When a complex of Ga-site Cd and P-site S (CdGa–SP) in zinc-blende gallium monophosphide [F-43m] (charge 0, atom: P with 3 Ga at 2.32 to 2.33 Å and 1 Cd at 2.48 Å, 2.5 Å from the defect) is calculated with r²SCAN ΔSCF (remark: such values missed their lab check, which had only other elements; one k-point can split like atoms by about 0.3 eV), the P 2p core-electron binding energy shift (ΔCEBE) relative to the pristine lattice is -0.40 eV, the initial-state component of the phosphorus 2p XPS chemical shift, referenced to the defect-free host is -0.42 eV and the screening contribution to the P 2p binding-energy shift with respect to the pristine crystal is 0.02 eV. We ran HSE06 ΔSCF on r²SCAN geometries on a complex of In-site Mg and a P-on-In antisite (MgIn–PIn) in zinc-blende indium monophosphide (charge -1, atom: P with 3 P at 2.21 to 2.26 Å, part of the defect) (remark: such values missed their lab check, which had only other elements; one k-point can split like atoms by about 0.3 eV) and found that its P 2p core-electron binding energy shift (ΔCEBE) relative to the pristine lattice is 1.41 eV. We ran HSE06 ΔSCF on r²SCAN geometries on a complex of O-site N and Si-site P (NO–PSi) in hafnon (hafnium(IV) silicate) (charge 0, atom: P with 1 N at 1.55 Å and 3 O at 1.57 to 1.58 Å, part of the defect) (remark: such values missed their lab check, which had only other elements) and found that its P 2p core-level binding energy shift relative to substitutional P on the Si site in charge state +1 is -1.49 eV. We ran HSE06 ΔSCF on r²SCAN geometries on Hf on Ge's site next to P on Ge's site in α-quartz GeO2 [P3121] (charge +1, atom: P with 4 O at 1.52 to 1.55 Å, part of the defect) (remark: such values missed their lab check, which had only other elements) and found that its P 2p core-level binding energy shift relative to substitutional P on the Ge site in charge state +1 is -0.22 eV.